MgMnTe4 in P21/c / r2SCAN+rVV10 / hole mass (along b): 0.27 m_e / hole mass (along a): 0.39 m_e / hole mass (along c): 0.92 m_e
Ba2NiF6 in P-3m1 / r2SCAN+U / hole mass (in the ab plane): 15 m_e